## cubic Sc₆YS₈ (Fm3̄m)
DFT-r2SCAN results
superconducting temperature at other mu star (0.10): 1.4 K
superconducting temperature at other mu star (0.16): 0.27 K

## tetragonal PdLaSb₂ (P4/nmm)
DFT-r2SCAN results
superconducting temperature at other mu star (0.10): 7.7 K
superconducting temperature at other mu star (0.16): 5.9 K

## orthorhombic molybdenum phosphide (Pnma)
DFT-r2SCAN results
superconducting temperature at other mu star (0.10): 2.0 K
superconducting temperature at other mu star (0.16): 0.44 K

## tetragonal Pt₅MgAs (P4/mmm)
PBEsol+SOC results
superconducting temperature at other mu star (0.10): 0.00 K
superconducting temperature at other mu star (0.16): 0.00 K

## orthorhombic Ti₆Ge₅ (Ibam)
DFT-r2SCAN results
superconducting temperature at other mu star (0.10): 9.8 K
superconducting temperature at other mu star (0.16): 5.7 K

## tetragonal Ir₂Nb₅Ti (P4̄m2)
PBEsol+SOC results
superconducting temperature at other mu star (0.10): 0.34 K
superconducting temperature at other mu star (0.16): 0.00 K

## HfTiB4 (P6/mmm)
DFT-r2SCAN results
superconducting temperature at other mu star (0.10): 0.00 K
superconducting temperature at other mu star (0.16): 0.00 K

## orthorhombic Sn₂Al₂Sr₃ (Immm)
DFT-r2SCAN results
superconducting temperature at other mu star (0.10): 0.35 K
superconducting temperature at other mu star (0.16): 0.00 K

## tetragonal CuZrSiAs (P4/nmm)
DFT-r2SCAN results
superconducting temperature at other mu star (0.10): 0.00 K
superconducting temperature at other mu star (0.16): 0.00 K

## hexagonal niobium arsenide (P6̄m2)
DFT-r2SCAN results
superconducting temperature at other mu star (0.10): 0.00 K
superconducting temperature at other mu star (0.16): 0.00 K

## tetragonal AlCuPt₂ (P4/mmm)
PBEsol+SOC results
superconducting temperature at other mu star (0.10): 0.00 K
superconducting temperature at other mu star (0.16): 0.00 K

## hexagonal ordered ScSe₀.₂₅S₀.₇₅ (P6₃/mmc)
DFT-r2SCAN results
superconducting temperature at other mu star (0.10): 0.55 K
superconducting temperature at other mu star (0.16): 0.00 K

## orthorhombic NiMgGe (Pnma)
DFT-r2SCAN results
superconducting temperature at other mu star (0.10): 0.24 K
superconducting temperature at other mu star (0.16): 0.00 K

## HfGe2 (Cmcm)
PBEsol+SOC results
superconducting temperature at other mu star (0.10): 0.29 K
superconducting temperature at other mu star (0.16): 0.00 K

## tetragonal InPd₂La₂ (P4/mbm)
DFT-r2SCAN results
superconducting temperature at other mu star (0.10): 2.1 K
superconducting temperature at other mu star (0.16): 0.88 K

## hexagonal Rh₆MgAs₄ (P6̄m2)
DFT-r2SCAN results
superconducting temperature at other mu star (0.10): 1.3 K
superconducting temperature at other mu star (0.16): 0.31 K

## tetragonal PtSrGe₃ (I4mm)
PBEsol+SOC results
superconducting temperature at other mu star (0.10): 0.48 K
superconducting temperature at other mu star (0.16): 0.00 K

## hexagonal PdMgLa (P6̄2m)
DFT-r2SCAN results
superconducting temperature at other mu star (0.10): 2.0 K
superconducting temperature at other mu star (0.16): 0.79 K

## LaBiS (P4/nmm)
PBEsol+SOC results
superconducting temperature at other mu star (0.10): 0.00 K
superconducting temperature at other mu star (0.16): 0.00 K

## tetragonal Ir₃WTi₄ (I4/mmm)
DFT-r2SCAN results
superconducting temperature at other mu star (0.10): 1.2 K
superconducting temperature at other mu star (0.16): 0.27 K

## rhombohedral scandium trialuminide (R3̄m)
DFT-r2SCAN results
superconducting temperature at other mu star (0.10): 0.00 K
superconducting temperature at other mu star (0.16): 0.00 K

## Ti6CN5 (C2/m)
DFT-r2SCAN results
superconducting temperature at other mu star (0.10): 5.6 K
superconducting temperature at other mu star (0.16): 1.8 K

## hexagonal Cu₂Y₂Te (P6̄m2)
DFT-r2SCAN results
superconducting temperature at other mu star (0.10): 0.56 K
superconducting temperature at other mu star (0.16): 0.00 K

## ThAu2 (P6/mmm)
PBEsol+SOC results
superconducting temperature at other mu star (0.10): 0.22 K
superconducting temperature at other mu star (0.16): 0.00 K

## WSi (P4/nmm)
DFT-r2SCAN results
superconducting temperature at other mu star (0.10): 0.00 K
superconducting temperature at other mu star (0.16): 0.00 K

## rhombohedral PtTe (R3̄m)
DFT-r2SCAN results
superconducting temperature at other mu star (0.10): 0.49 K
superconducting temperature at other mu star (0.16): 0.00 K

## orthorhombic Co₂MoB₄ (Immm)
DFT-r2SCAN results
superconducting temperature at other mu star (0.10): 0.00 K
superconducting temperature at other mu star (0.16): 0.00 K

## Ta2Ge (I4/mcm)
PBEsol+SOC results
superconducting temperature at other mu star (0.10): 1.3 K
superconducting temperature at other mu star (0.16): 0.33 K

## tetragonal Pt₃NiLa₂Si₄ (P4̄m2)
DFT-r2SCAN results
superconducting temperature at other mu star (0.10): 6.7 K
superconducting temperature at other mu star (0.16): 4.2 K

## orthorhombic RhMg₂Ca (Pnma)
DFT-r2SCAN results
superconducting temperature at other mu star (0.10): 0.00 K
superconducting temperature at other mu star (0.16): 0.00 K

## monoclinic Ni₇Zr₂ (C2/m)
DFT-r2SCAN results
superconducting temperature at other mu star (0.10): 0.00 K
superconducting temperature at other mu star (0.16): 0.00 K

## orthorhombic AlSr₂Si₃ (Imm2)
DFT-r2SCAN results
superconducting temperature at other mu star (0.10): 2.3 K
superconducting temperature at other mu star (0.16): 0.69 K